## La₂CoN₃ [Immm, No. 71]
optB88-vdW results
electronic density of states near the Fermi level (within about 0.2 eV): 0.604 states/eV per atom
degree of spin polarisation around E_F: -62.77 %
maximum site-projected spin moment: 1.240 Bohr magnetons

## Co5Al [Amm2], spins ferromagnetic
GGA-PBEsol results
electronic density of states near the Fermi level (within about 0.2 eV): 1.010 states/eV per atom
degree of spin polarisation around E_F: -59.30 %
maximum site-projected spin moment: 1.642 Bohr magnetons

## FeIr₄Si₂ [R-3m, No. 166]
OFR2 results
electronic density of states near the Fermi level (within about 0.2 eV): 0.271 states/eV per atom
degree of spin polarisation around E_F: 20.79 %
maximum site-projected spin moment: 3.053 Bohr magnetons

## Sn₃SSe₅ [Cm, No. 8], at the lattice parameters of Pt₃SSe₅
rev-vdW-DF2 results
electronic density of states near the Fermi level (within about 0.2 eV): 0.280 states/eV per atom

## AgPtCuAl₅ [P4mm, No. 99], under uniaxial strain of +0.75% in the [001] direction
r²SCAN results
electronic density of states near the Fermi level (within about 0.2 eV): 0.272 states/eV per atom
E(ε) − E(0): 0.412 meV per atom
σ_uniaxial (tensile > 0): 0.947 GPa

## SrZn₃Ga [I4mm, No. 107], +1.5% biaxial strain parallel to (110), zero out-of-plane strain
r²SCAN results
electronic density of states near the Fermi level (within about 0.2 eV): 0.429 states/eV per atom
E(ε) − E(0): 3.250 meV per atom
avg. in-plane stress (+ = tension): 1.936 GPa

## YRu₃AlSb [P-6m2, No. 187]
MGGAC results
remark: doubtful
electronic density of states near the Fermi level (within about 0.2 eV): 0.741 states/eV per atom

## PdAu [R-3m, No. 166], -3% equibiaxial strain in (11-20)
GGA-PBEsol results
electronic density of states near the Fermi level (within about 0.2 eV): 0.753 states/eV per atom
mean magnitude of the group velocity on the Fermi surface: 4.570 10⁵ m/s
E(ε) − E(0): 21.60 meV per atom
avg. in-plane stress (+ = tension): -7.080 GPa

## MoPt₂ [Immm, No. 71], pressurized to 8 GPa
GGA-PBEsol results
electronic density of states near the Fermi level (within about 0.2 eV): 0.581 states/eV per atom
mean magnitude of the group velocity on the Fermi surface: 5.583 10⁵ m/s

## Fe₇Ni₃ [C2/m, No. 12], ε = +2% along [001], all other strain components zero
GGA-PBEsol results
electronic density of states near the Fermi level (within about 0.2 eV): 1.145 states/eV per atom
degree of spin polarisation around E_F: -21.29 %
maximum site-projected spin moment: 2.437 Bohr magnetons
E(ε) − E(0): 3.043 meV per atom
σ_uniaxial (tensile > 0): 4.727 GPa

## Rh₅Co [P-3m1, No. 164], -0.5% equibiaxial strain in (0001)
GGA-PBEsol results
electronic density of states near the Fermi level (within about 0.2 eV): 1.265 states/eV per atom
degree of spin polarisation around E_F: -6.35 %
maximum site-projected spin moment: 1.663 Bohr magnetons
MAE per unit volume (positive for easy-axis anisotropy): 0.131 MJ/m³
orbital part of the moment on the most strongly magnetic element: 0.093 Bohr magnetons
E(ε) − E(0): 1.445 meV per atom

## Mo2Co5Rh [Amm2], +2% biaxial strain in the (010) plane
HSE03 results
electronic density of states near the Fermi level (within about 0.2 eV): 0.587 states/eV per atom
degree of spin polarisation around E_F: 19.65 %
maximum site-projected spin moment: 1.745 Bohr magnetons

## MnMoP₂ [P6₃/mmc, No. 194]
HSE results
electronic density of states near the Fermi level (within about 0.2 eV): 0.129 states/eV per atom
degree of spin polarisation around E_F: -3.39 %
maximum site-projected spin moment: 4.390 Bohr magnetons

## MgCrCo₂B₄ [Pmmm, No. 47]
SOGGA results
electronic density of states near the Fermi level (within about 0.2 eV): 0.503 states/eV per atom

## TaRu₅Al₄ [P4/mmm, No. 123]
r²SCAN results
electronic density of states near the Fermi level (within about 0.2 eV): 0.565 states/eV per atom

## MnPdN₂ [I-42d, No. 122], at the lattice parameters of MnNiN₂
r²SCAN results
electronic density of states near the Fermi level (within about 0.2 eV): 0.569 states/eV per atom

## InGeP [P63mc]
GGA-PBEsol results
electronic density of states near the Fermi level (within about 0.2 eV): 0.430 states/eV per atom

## Au3Cd4 [I4/mmm]
HSE12s results
electronic density of states near the Fermi level (within about 0.2 eV): 0.231 states/eV per atom

## ZnSc₂Zr [P4/mmm, No. 123]
HSE results
electronic density of states near the Fermi level (within about 0.2 eV): 0.643 states/eV per atom
mean magnitude of the group velocity on the Fermi surface: 3.764 10⁵ m/s

## copper(I) arsenide (Cu₃As) [Pm-3n, No. 223]
HISS results
remark: doubtful
electronic density of states near the Fermi level (within about 0.2 eV): 0.058 states/eV per atom

## BaPbTa₂O₆ [P4/mmm, No. 123], -2% equibiaxial strain in (001)
r²SCAN results
electronic density of states near the Fermi level (within about 0.2 eV): 0.316 states/eV per atom
E(ε) − E(0): 15.47 meV per atom
avg. in-plane stress (+ = tension): -9.450 GPa

## KLiAuAs [R3m, No. 160], at the lattice parameters of KLiTlAs
mBEEF results
electronic density of states near the Fermi level (within about 0.2 eV): 0.159 states/eV per atom
mean magnitude of the group velocity on the Fermi surface: 4.830 10⁵ m/s

## GeSi₂ [P6₂22, No. 180]
r²SCAN+SOC results
electronic density of states near the Fermi level (within about 0.2 eV): 0.349 states/eV per atom

## FeCo₆Pd [Pmm2, No. 25]
OFR2 results
electronic density of states near the Fermi level (within about 0.2 eV): 0.909 states/eV per atom
degree of spin polarisation around E_F: -69.26 %
maximum site-projected spin moment: 2.735 Bohr magnetons